With r2SCAN+rVV10, we obtain for Cr substituting for Ta (site 1 of 2) in SrTa4O11 (P6322) (1 in 8) a calculated E_gap (HOMO-LUMO) of 0.610 eV.

With r2SCAN, we obtain for the point defect Nb_W in K3HWOS4 (Pmn2_1, orthorhombic) (1 out of 4) a total spin magnetic moment of the cell of 1 μB and a maximum atom-resolved spin moment of 0.224 μB.

With HISS, we obtain for the point defect Ti_Sn in ordered Sn0.5Si0.5O2 (Cmmm, orthorhombic) (1 out of 4) a calculated widest gap in the density of states around EF of 4.834 eV and a calculated E_gap (HOMO-LUMO) of 4.834 eV.

With PBEsol, we obtain for the point defect Nb_Si in pyrite-type SiN2 (1 out of 16) a total spin magnetic moment of the cell of 1 μB and a maximum atom-resolved spin moment of 0.491 μB.

Calculations on the (110) surface of TaPt2 (I4/mmm) (4.8 Å film) with r2SCAN yield an electron work function of 4.78 eV.

With HSE12s, we obtain for the (101) TaPd5Al4 surface (P4/mmm, tetragonal) (5.8 Å thick film) a calculated VBM–CBM gap of 0.00 eV.

With PBEsol, we obtain for the point defect Cl_Te (site 6 of 6) in Cd3HgZn2Te6 (P1, triclinic) (1 out of 18) a calculated widest gap in the density of states around EF of 0.525 eV and a calculated E_gap (HOMO-LUMO) of 0.000 eV.

With PBEsol, we obtain for the neutral point defect V_W in C14 Be2W (P6_3/mmc, hexagonal) (in the beryllium-rich limit, using a cell of 36 atoms) an E_f of 3.35 eV.